| Compound | Case | Method | Remark | Result |
|---|---|---|---|---|
| H interstitial in a monoclinic HfO2(010) stack sandwiched between TiN(001) electrodes, with 3.7 more O atoms per nm² | in HfO2 (monoclinic), d = 10.9 Å from the outer electrode plane at interface 1, 9.4x10^13 cm^-2 | HSE06 | one site in one model | charge state at the electrode's Fermi level 1 e; number of Bader electrons that the electrode gains from the defect 0.59; length of the H atom's shortest bond, to O 0.970 Å; Bader charge of the H atom 0.60 e |
| an O vacancy in a stack of amorphous ZrO2 between TiN(001) electrodes with 5.2 more O per nm² | 6.0 Å from the electrode's outer plane at interface 1, in the amorphous ZrO2, at a site bonded to 3 Zr, 8.6×10¹³ per cm² | r2SCAN | one site in one model; the defect moves or rebonds away from this site; includes another atom's leaving its site | charge state at the electrode's Fermi level 2 e; number of Bader electrons that the electrode gains from the defect 0.81; shortest distance across the vacancy, Zr-Zr 3.38 Å |